scandium monosulfide (No. 194); DFT (r2SCAN); volumetric mass density 3.60 g/cm^3; E_compound − E_competing phases 19 meV/atom; cohesive energy per atom 5.60 eV per atom; electronic DOS g(EF) 0.57 per eV per atom [measured: ScS (Fm-3m): density 3.66 g/cm³ (x-ray)]
RbPbF3 (R3c); r2SCAN+rVV10; bulk modulus 34 GPa
hafnium silicon telluride (No. 139); r2SCAN+D4; bulk modulus 49 GPa
CdInGaGeN4 (No. 4); DFT (r2SCAN); cell volume per atom 13.2 Å3/atom
NdCrB4 (No. 55); DFT-PBEsol (remark: 4f moments left out); magnetic moment 0.00 μB/atom
LaCoO3 (R-3c); hybrid DFT (HSE06); magnetic moment 0.00 μB/atom [measured: LaCoO3 (phase not stated): saturation moment per atom 0.14 μB (epitaxial film under tensile strain)]
Gd3Au5O12 (C2/c); DFT (r2SCAN); cell volume per atom 13.4 Å3/atom
Sr2ZnAs2 (No. 72); r2SCAN+rVV10; volumetric mass density 4.88 g/cm^3; E_compound − E_competing phases -63 meV/atom; cohesive energy per atom 3.50 eV per atom
RbErMgCl6 (No. 149); hybrid DFT (HSE06) (remark: 4f levels left out); computed direct gap Eg^dir 6.89 eV; computed Eg^SOC 6.79 eV
MgFeSi(PO4)3 (R3c); r2SCAN+U; cell volume per atom 11.2 Å3/atom
BiZnAlS4 (No. 126), wavelength: 355, thickness: 2000, diameter: 80, bias: 5, gap: HSE06, bands: semilocal; a photodiode's simulation (drift-diffusion, with HSE06's gap and AMSET on r2SCAN's bands); photodiode 3 dB bandwidth 1.38 GHz; QE (λ = 355 nm) 100 %; bandwidth-efficiency product 1.38 GHz; saturation photocurrent per unit area 252.4 A/cm²
Li2Cd3Te4 (No. 215); r2SCAN+rVV10; static εr 9.6
SrCd2Sb2 (No. 62); r2SCAN+rVV10; ΔEf -0.55 eV per atom
Li2AlB2 (No. 166); r2SCAN+rVV10; cell volume per atom 12.3 Å3/atom
CaCuPt2O6 (No. 65), start: r²SCAN+U; spin-polarised G0W0 from r2SCAN+U; G0W0 quasiparticle energy of the lowest unoccupied d level measured from EC (r2SCAN+U start) 0.00 eV
Zr10Sn3Te3 (No. 189), non-spin-polarized; r2SCAN+rVV10; ΔEf -0.69 eV per atom
Cu2Pd2O3 (No. 141), temperature: 300; Boltzmann equation in PET-MAD, on a structure that the potential relaxed and DFT didn't; isotropic average of the lattice thermal conductivity κl at 300 K from MLP-based BTE calculations 13.41 W m-1 K-1; BTE-calculated κ_latt in the direction of easiest heat flow at 300 K (ML interatomic potential) 14.69 W m-1 K-1; Boltzmann-transport lattice thermal conductivity κl along the poorest-conducting direction at 300 K from a machine-learned force field 10.86 W m-1 K-1; max/min LTC anisotropy at 300 K (MLIP-BTE) 1.35; κL,avg (300 K, isotopically pure, BTE, MLIP) 14.03 W m-1 K-1; average phonon linewidth as a percentage of frequency at 300 K from a BTE calculation with a machine learning potential (MLP) 0.75 %
RhTiSbO6 (No. 102), temperature: 300; DFT (r2SCAN); lattice thermal conductivity along [001] at 300 K obtained by solving the BTE with r2SCAN force constants 21.48 W m-1 K-1
CuMgHg2GaTe5 (051) surface (No. 20); r2SCAN+rVV10; γ_surf 0.39 J m-2
K2CdGeSe4 (No. 121); r2SCANh, of the electrons alone, at long wavelengths; optical anisotropy Δn 0.306; optical index n 2.206
Cs8AlO4 (001) surface (No. 121); DFT (r2SCAN) (remark: perhaps lowered by a distortion); γ_surf 0.05 J m-2
CuSi2N3 (No. 44); hybrid DFT (HSE06); cell volume per atom 9.7 Å3/atom
copper titanate (No. 2); DFT (r2SCAN); bulk modulus 130 GPa
Hf2V2WO12 (No. 60); DFT (r2SCAN); volumetric mass density 4.67 g/cm^3; E_compound − E_competing phases 5 meV/atom; cohesive energy per atom 6.70 eV per atom
Tl2SnTe5 (No. 140); r2SCAN+rVV10; cell volume per atom 33.4 Å3/atom
Ge4O3S5 (No. 3); DFT (r2SCAN); magnetic moment 0.00 μB/atom
Sc3InO6 (No. 146); DFT (r2SCAN); magnetic moment 0.00 μB/atom
Sn2SbTe3 (10-11) surface (No. 164); DFT (r2SCAN); ionization energy 4.43 eV
V2Au3N (P-3m1); DFT-PBEsol; ΔEf -0.53 eV per atom
AlMo(BO3)2 (No. 148), temperature: 300, mass of: Al, mass: 96.0; Boltzmann equation in r2SCAN, with Al's mass set to 96 (remark: without scattering by spins); phonon thermal conductivity along the b axis at T = 300 K from r²SCAN Boltzmann transport calculations with the mass of one atomic species modified 28.44 W m-1 K-1; lattice thermal conductivity along the c axis at 300 K (BTE, r2SCAN, one element's mass modified) 23.03 W m-1 K-1
LiBeSb (R3m), (01-15) surface; r2SCAN+rVV10; γ_surf 0.85 J m-2
Ta2WSi6 (I4/mmm), (001) surface; r2SCAN+rVV10; E_vac − EF 4.30 eV